First-principles data

* Ca2Ag2In (P4/mbm): r2SCAN unscreened plasma energy of the conduction electrons 4.69 eV, smallest principal Drude plasma energy ħω_p 4.33 eV, energy of the lowest plasmon mode 10.49 eV, −Re(ε)/Im(ε) at a wavelength of 633 nm 0.83, solar absorptance α_s (opaque) 29 %, fraction of daylight transmitted by a 10-nm-thick film 36 %
* Y5Co2Pt (I4/mcm): r2SCAN yttrium 4d density of states at the Fermi energy per eV per yttrium atom 0.81, cobalt 3d density of states at the Fermi energy per eV per cobalt atom 0.55, platinum 5d density of states at the Fermi energy per eV per platinum atom 0.093